[r2SCAN meta-GGA] ScNi2Pd4 (space group No. 11), (001) face: surface energy = 1.5 J/m2
[r2SCAN meta-GGA] Ta2Mn3Co (space group R-3m), (01-15) surface: surface energy = 2.8 J/m2